[r2SCAN+rVV10] free-standing fluorite (Fm-3m) CeO2(100) slab with 6 cation layers, after adsorption of 1 HF per 29 Å² on each of the two surfaces (remark: not checked against measurements): effective coordination number in cation layer 1 from the surface, averaged over both faces = 6.6, effective coordination number in cation layer 2 from the surface, averaged over both faces = 7.8, effective coordination number in cation layer 3 from the surface, averaged over both faces = 8.0